transition-state theory on r2SCAN+rVV10 (no better than guessing on published processes) gives the initial uptake of (1-ethyl-1,4-cyclohexadiene)(ethylbenzene)ruthenium after the inhibitor butanal (100 Pa; a layer with a one-molecule gap in each cell wherever it stays) on clean (100) face of TiN versus amorphous Si$_3$N$_4$ carrying 4.3 NH$_2$ and 4.3 NH groups per square nanometer (gas-phase precursor at a pressure of 10 Pa) (remark: this method missed its lab check on sticking probabilities; first steps on ideal surfaces, not a film's selectivity; one patch of a glass that a learned potential made; the limits are for a further step that takes 1 s or no time; the slab has a lower form; this approach missed its lab check on selectivity; uptake on Si3N4 is rough; uptake on TiN(100) is rough) a lower-bound estimate of the decadic logarithm of the uptake-rate ratio of TiN(100) to Si$_3$N$_4$ at 150 °C of -15.2 and a log10(r_TiN(100)/r_Si$_3$N$_4$) upper bound (150 °C) of -12.9.